With DFT-r2SCAN, we obtain for an isolated Ru solute atom in monoclinic Ti5MoN6 [C2/m] a heat of solution of Ru of 1.92 eV, a heat of solution of Ru at saturation of 1.99 eV and a change of volume by one atom of Ru of -0.2 Å³. With DFT-r2SCAN, we obtain for tetragonal Sr3AlO [P4/mmm] a formation energy of -1.27 eV/atom. Calculations on the low-temperature tetragonal La2NiO4 (100) surface with DFT-r2SCAN yield an adsorption energy of H2O by r2SCAN of -0.86 eV, an adsorption energy of NH3 by r2SCAN of -0.75 eV and an adsorption energy of H2O less that of NH3 by r2SCAN of -0.118 eV. With DFT-r2SCAN, we obtain for rhombohedral LiNb4S8 [R3m] a density of 4.18 g/cm³, an energy above competing phases of 40 meV/atom, a cohesive energy of 5.20 eV/atom and a states at Fermi level of 0.44 per eV per atom. With DFT-r2SCAN, we obtain for orthorhombic Hf3ZnN [Cmcm] a volume of 16.2 Å³/atom. Calculations on tetragonal UCu2Si2 [I4/mmm] with DFT-r2SCAN yield a density of 8.83 g/cm³, an energy above competing phases of -69 meV/atom, a cohesive energy of 4.95 eV/atom and a states at Fermi level of 0.44 per eV per atom. With r2SCAN+rVV10, we obtain for the orthorhombic Sc7Sb2Te2 (011) surface [Imm2] a surface energy of 1.00 J/m2. With r2SCAN+rVV10, we obtain for the trigonal Cu2Zn (0001) surface [P-3m1] a surface energy of 1.51 J/m2. With DFT-r2SCAN, we obtain for the (001) surface of HfMnSi2 [Pbam] a surface energy of 1.93 J/m2. With r2SCANh, we obtain for triclinic Ca7SnTa12O38 [P1] (spin-unpolarized) a calculated band gap of 3.07 eV. With r2SCAN+rVV10, we obtain for the (105) surface of Sr2Ag2NiO2Se2 [I4/mmm] (remark: a learned potential puts a cut that couldn't be used 0.06 J/m² lower) a semilocal electron affinity of 3.73 eV and a semilocal ionisation energy of 4.36 eV. With RPBE, we obtain for the trigonal Fe3Co4Ge2 (01-12) surface [P-3m1] a work function of 4.24 eV. Experimentally, In0.5Al0.5N (alloy, wurtzite, P63mc) has an optical gap of 2.56 eV (film, sputtered on sapphire, degenerate n-type 10^20-10^21 cm-3, Burstein-Moss shifted). With evGW0, we obtain for orthorhombic ordered In0.5Al0.5N [Pna21] a calculated band gap of 3.21 eV. With DFT-r2SCAN, we obtain for mu-Nb6Fe7 [R-3m] a bulk modulus of 175 GPa. With r2SCAN+rVV10, we obtain for tetragonal Nd5AlTe4 [I4/m] a formation energy of -1.46 eV/atom. Calculations on tetragonal Nd5AgSe8 [I-4] with r2SCAN+rVV10 yield a volume of 25.1 Å³/atom.